DFT results

1. NbMo₂CrN₄ (P2/m), ε_biax = +3% in the (100) plane, all other strains zero: PBE (remark: doubtful) calculated band-gap energy 0.00 eV